Calculated properties

Task: estimate the PBEsol+D3(BJ)+SOC result for copper aluminium diselenide (CuAlSe₂) (#84).
Answer: computed energy gap 2.36 eV
In the lab, CuAlSe2 (chalcopyrite, I-42d) shows a band gap of 2.71 eV.

Task: estimate the RS-DDH result for GeO₄Ti (#65).
Answer: computed energy gap 3.11 eV

Q: What does Hartree-Fock give for ScAlO3 (P21/m)?
A: The computed energy gap is 15.03 eV.

Q: What does revPBE0+SOC give for Al₄GaN₅ (#71) (-3.6% biaxial strain in the (001) plane)?
A: The computed energy gap is 5.26 eV.

Q: What does r2SCAN+SOC give for Cu₄ScSn (#216)?
A: The computed energy gap is 0.00 eV.

Q: What does PBEsol give for Hg₃Mg₂S₄Se (#160) (remark: doubtful: the gap is so narrow that the bands may be crossed or inverted)?
A: The computed energy gap is 0.03 eV.

Q: What does HSE12s+SOC give for Al₃RuTa₂ (#194)?
A: The computed energy gap is 0.00 eV.

Task: estimate the GFN1-xTB (tight binding) result for S₈SnTi₂Zr (#10) (-0.75% biaxial strain in the (001) plane) (remark: doubtful: it relaxed to a cell whose proportions differ from the given one's by over 8%).
Answer: computed energy gap 0.00 eV

Q: What does evGW0@r2SCAN give for InN₄Sc₂Y (#12)?
A: The computed energy gap is 1.86 eV.

Task: estimate the HSE06+D3 result for diphosphorus trisulfide (P₂S₃) (#166).
Answer: computed energy gap 0.66 eV

Task: estimate the SCAN+rVV10 result for NiSi₄Ti (#166).
Answer: computed energy gap 0.00 eV

Q: What does PBEsol give for LaMg₂NbO₆ (#87)?
A: The computed energy gap is 1.31 eV.

Task: estimate the TPSSh result for ZnAl2O4 spinel (Fd-3m) (-2.25% uniaxial strain along [110], other dimensions held).
Answer: computed energy gap 5.27 eV

Task: estimate the HISS result for GeMo₂Si₃ (#129).
Answer: computed energy gap 0.00 eV

Task: estimate the vdW-DF3-opt2 result for Pb₃SeTe₂ (#71) (on the lattice of Ba3SeTe2).
Answer: computed energy gap 0.84 eV

Q: What does HSE12 give for antiperovskite OSnSr₃ (#221) (+1.6% uniaxial strain along [001])?
A: The computed energy gap is 0.32 eV.

Task: estimate the SCAN+rVV10 result for IrMg₄PtSi₂ (#187).
Answer: computed energy gap 0.00 eV

Task: estimate the PBEsol result for KLiCdS2 (I-4m2) (on the lattice of KLiZnS2).
Answer: computed energy gap 2.20 eV

Q: What does PBEsol give for CSi₁₃ (#160)?
A: The computed energy gap is 0.00 eV.

Q: What does HSE06 give for C₂HfMo₂N (#156)?
A: The computed energy gap is 0.00 eV.

Task: estimate the PBEsol result for GaRhSr (#129) (-0.75% biaxial strain in the (001) plane).
Answer: computed energy gap 0.00 eV

Task: estimate the BEEF-vdW result for YZrZn2 (Amm2).
Answer: computed energy gap 0.00 eV

Q: What does HSE06 give for Ag₃Sc₂ (#139) (at 7.5 GPa)?
A: The computed energy gap is 0.00 eV.

Task: estimate the HSE06 result for Rb2BiOF5 (I4mm).
Answer: computed energy gap 3.93 eV

Q: What does HSE06 give for GaLi₂Te₄Tl (#82) (+1% uniaxial strain along [001])?
A: The computed energy gap is 1.69 eV.

Task: estimate the PBEsol result for Ag₂Al₃Ga₃ (#155).
Answer: computed energy gap 0.00 eV

Task: estimate the LDA result for Al₃As₄Cd₄GaO₄ (#1).
Answer: computed energy gap 0.25 eV

Q: What does LC-ωPBE give for Ga₄P₃Sb (#38)?
A: The computed energy gap is 5.44 eV.

Task: estimate the HSE03 result for TiNb2CN2 (I4mm).
Answer: computed energy gap 0.00 eV

Task: estimate the HSE06 result for AgGa₂PTe₂ (#119).
Answer: computed energy gap 0.96 eV

Task: estimate the HSE06 result for Li2TaNb5O16 (P1).
Answer: computed energy gap 4.41 eV

Q: What does PBEsol give for AlAs₂Ga₂InN₂ (#6) (at 2 GPa)?
A: The computed energy gap is 0.00 eV.